Within DFT-r2SCAN, vanadium sulfide (VS2) (No. 136) is found to have a V/N of 17.3 Å³/atom.
Within BEEF-vdW, CaAuLi intermetallic (No. 44) (external pressure of 1.5 GPa) is found to have a V/N of 22.3 Å³/atom.